Simulation summary

At the DFT-PBEsol level, tetragonal Al3ZnNi4 [P4/mmm] shows a C33 of 209.4 GPa, a C44 of 125.4 GPa, a Poisson's ratio from the Hill-averaged bulk and shear moduli of 0.323, a longitudinal wave velocity of the polycrystalline aggregate of 6.248 km s⁻¹, a transverse elastic wave velocity in the polycrystal of 3.197 km s⁻¹ and a Debye temperature ΘD from the average sound velocity of 470.3 K. According to HISS, trigonal Mo4NbTi [P-3m1] has a C33 of 286.9 GPa, a C44 of 100.3 GPa, a Poisson's ratio from the Hill-averaged bulk and shear moduli of 0.338, a longitudinal wave velocity of the polycrystalline aggregate of 6.265 km s⁻¹, a transverse elastic wave velocity in the polycrystal of 3.099 km s⁻¹ and a Debye temperature ΘD from the average sound velocity of 413.4 K. According to DFT-PBEsol, trigonal Ge11C [P3m1] has a C33 of 183.3 GPa, a C44 of 40.57 GPa, a Poisson's ratio from the Hill-averaged bulk and shear moduli of 0.243, an empirically predicted hardness HV of 6.994 GPa, a longitudinal wave velocity of the polycrystalline aggregate of 5.051 km s⁻¹ and a transverse elastic wave velocity in the polycrystal of 2.941 km s⁻¹. At the DFT-PBEsol level, hexagonal Ga3Cu2Sc [P6/mmm] shows a C33 of 227.5 GPa, a C44 of 64.38 GPa, a Poisson's ratio from the Hill-averaged bulk and shear moduli of 0.261, a longitudinal wave velocity of the polycrystalline aggregate of 5.271 km s⁻¹, a transverse elastic wave velocity in the polycrystal of 2.999 km s⁻¹ and a Debye temperature ΘD from the average sound velocity of 401.3 K. At the DFT-PBEsol level, hexagonal AlV2O [P63/mmc] shows a C33 of 405.0 GPa, a C44 of 147.6 GPa, a Poisson's ratio from the Hill-averaged bulk and shear moduli of 0.268, a longitudinal wave velocity of the polycrystalline aggregate of 8.081 km s⁻¹, a transverse elastic wave velocity in the polycrystal of 4.553 km s⁻¹ and a Debye temperature ΘD from the average sound velocity of 674.9 K. At the DFT-PBEsol level, rhombohedral ZnCd3HgTe5 [R3m] shows a C33 of 73.24 GPa, a C44 of 13.37 GPa, a Poisson's ratio from the Hill-averaged bulk and shear moduli of 0.340, a longitudinal wave velocity of the polycrystalline aggregate of 3.174 km s⁻¹, a transverse elastic wave velocity in the polycrystal of 1.562 km s⁻¹ and a Debye temperature ΘD from the average sound velocity of 162.9 K. According to DFT-PBEsol, rhombohedral W2ZrN3 [R32] has a C33 of 757.5 GPa, a C44 of 168.2 GPa, a Poisson's ratio from the Hill-averaged bulk and shear moduli of 0.262, a longitudinal wave velocity of the polycrystalline aggregate of 6.880 km s⁻¹, a transverse elastic wave velocity in the polycrystal of 3.909 km s⁻¹ and a Debye temperature ΘD from the average sound velocity of 589.2 K. According to DFT-PBEsol, BaRhAl4Si2 [P4/mmm] has a C33 of 160.0 GPa, a C44 of 60.78 GPa, a Poisson's ratio from the Hill-averaged bulk and shear moduli of 0.247, a longitudinal wave velocity of the polycrystalline aggregate of 6.114 km s⁻¹, a transverse elastic wave velocity in the polycrystal of 3.543 km s⁻¹ and a Debye temperature ΘD from the average sound velocity of 441.1 K. At the DFT-PBEsol level, LiFeF6 [R-3] shows a C33 of 47.67 GPa, a C44 of 17.58 GPa, a Poisson's ratio from the Hill-averaged bulk and shear moduli of 0.138, a longitudinal wave velocity of the polycrystalline aggregate of 3.379 km s⁻¹, a transverse elastic wave velocity in the polycrystal of 2.189 km s⁻¹ and a Debye temperature ΘD from the average sound velocity of 313.6 K. According to HSE12s, tetragonal AlIn2La [P4/mmm] has a C33 of 102.5 GPa, a C44 of 36.74 GPa, a Poisson's ratio from the Hill-averaged bulk and shear moduli of 0.237, a longitudinal wave velocity of the polycrystalline aggregate of 4.057 km s⁻¹, a transverse elastic wave velocity in the polycrystal of 2.381 km s⁻¹ and a Debye temperature ΘD from the average sound velocity of 267.2 K. According to DFT-PBEsol, tetragonal PbTi2Zr2As [I4mm] has a C33 of 217.3 GPa, a C44 of 69.18 GPa, a Poisson's ratio from the Hill-averaged bulk and shear moduli of 0.298, a longitudinal wave velocity of the polycrystalline aggregate of 5.049 km s⁻¹, a transverse elastic wave velocity in the polycrystal of 2.708 km s⁻¹ and a Debye temperature ΘD from the average sound velocity of 336.9 K. According to hybrid DFT (HSE06), tetragonal Ni2Zr2Ca [I4/mmm] has a C33 of 93.37 GPa, a C44 of 34.72 GPa, a Poisson's ratio from the Hill-averaged bulk and shear moduli of 0.311, a longitudinal wave velocity of the polycrystalline aggregate of 4.970 km s⁻¹, a transverse elastic wave velocity in the polycrystal of 2.601 km s⁻¹ and a Debye temperature ΘD from the average sound velocity of 317.9 K. According to DFT-PBEsol, ZrTi2AlB [P4/mmm] has a C33 of 319.2 GPa, a C44 of 69.94 GPa, a Poisson's ratio from the Hill-averaged bulk and shear moduli of 0.208, a longitudinal wave velocity of the polycrystalline aggregate of 7.562 km s⁻¹, a transverse elastic wave velocity in the polycrystal of 4.589 km s⁻¹ and a Debye temperature ΘD from the average sound velocity of 592.9 K. According to hybrid DFT (HSE06), tetragonal PtNiY2C [P4/mmm] has a C33 of 310.6 GPa, a C44 of 36.79 GPa, a Poisson's ratio from the Hill-averaged bulk and shear moduli of 0.298, a longitudinal wave velocity of the polycrystalline aggregate of 4.945 km s⁻¹, a transverse elastic wave velocity in the polycrystal of 2.651 km s⁻¹ and a Debye temperature ΘD from the average sound velocity of 338.8 K. At the DFT-PBEsol level, AgIO4 [I41/a] shows a C33 of 65.39 GPa, a C44 of 9.52 GPa, a Poisson's ratio from the Hill-averaged bulk and shear moduli of 0.400, a longitudinal wave velocity of the polycrystalline aggregate of 3.516 km s⁻¹, a transverse elastic wave velocity in the polycrystal of 1.438 km s⁻¹ and a Debye temperature ΘD from the average sound velocity of 203.2 K. According to DFT-PBEsol, rhombohedral YRbK2I6 [R3] has a C33 of 10.42 GPa, a C44 of 4.29 GPa, a Poisson's ratio from the Hill-averaged bulk and shear moduli of 0.368, a longitudinal wave velocity of the polycrystalline aggregate of 2.002 km s⁻¹, a transverse elastic wave velocity in the polycrystal of 0.915 km s⁻¹ and a Debye temperature ΘD from the average sound velocity of 84.72 K. According to DFT-PBEsol, Ag5In [R32] has a C33 of 185.9 GPa, a C44 of 24.06 GPa, a Poisson's ratio from the Hill-averaged bulk and shear moduli of 0.384, a longitudinal wave velocity of the polycrystalline aggregate of 3.756 km s⁻¹, a transverse elastic wave velocity in the polycrystal of 1.633 km s⁻¹ and a Debye temperature ΘD from the average sound velocity of 212.1 K. According to HSE06+D3(BJ), rhombohedral Sn2ZrTe6 [R-3] has a C33 of 49.93 GPa, a C44 of 1.72 GPa and a Poisson's ratio from the Hill-averaged bulk and shear moduli of 0.427. At the DFT-PBEsol level, trigonal Pd2HfP2 [P-3m1] shows a C33 of 216.7 GPa, a C44 of 70.46 GPa, a ħω_p (directional average) of 5.877 eV, an unscreened plasma energy in the basal plane of 5.729 eV, an intraband plasma energy for polarisation parallel to the c axis of 6.163 eV and an orientation-averaged ρλ product of 8.784 10⁻¹⁶ Ω m². At the hybrid DFT (HSE06) level, hexagonal AlHf2B6 [P6/mmm] shows a C33 of 393.7 GPa, a C44 of 192.1 GPa, a Poisson's ratio from the Hill-averaged bulk and shear moduli of 0.176, a longitudinal wave velocity of the polycrystalline aggregate of 7.609 km s⁻¹, a transverse elastic wave velocity in the polycrystal of 4.773 km s⁻¹ and a Debye temperature ΘD from the average sound velocity of 741.1 K. According to DFT-PBEsol, tetragonal TiMgCs2Te4 [I-42m] has a C33 of 48.58 GPa, a C44 of 9.39 GPa, a Poisson's ratio from the Hill-averaged bulk and shear moduli of 0.274, a longitudinal wave velocity of the polycrystalline aggregate of 2.535 km s⁻¹, a transverse elastic wave velocity in the polycrystal of 1.413 km s⁻¹ and a Debye temperature ΘD from the average sound velocity of 140.9 K. At the DFT-PBEsol level, rhombohedral AlMo3Zr2 [R-3m] shows a C33 of 293.4 GPa, a C44 of 57.83 GPa, a ħω_p (directional average) of 5.003 eV, an unscreened plasma energy in the basal plane of 5.529 eV, an intraband plasma energy for polarisation parallel to the c axis of 3.736 eV and a bulk resistivity × MFP, basal plane of 7.949 10⁻¹⁶ Ω m². At the DFT (LDA) level, trigonal MnGe2SeTe2 [P3m1] (remark: not the ground state) shows a C33 of 89.93 GPa, a C44 of 36.43 GPa and a Poisson's ratio from the Hill-averaged bulk and shear moduli of 0.273. At the DFT-PBEsol level, rhombohedral VTi3C2 [R-3m] shows a C33 of 259.3 GPa, a C44 of 40.67 GPa, a Poisson's ratio from the Hill-averaged bulk and shear moduli of 0.311, a longitudinal wave velocity of the polycrystalline aggregate of 7.183 km s⁻¹, a transverse elastic wave velocity in the polycrystal of 3.763 km s⁻¹ and a Debye temperature ΘD from the average sound velocity of 543.7 K.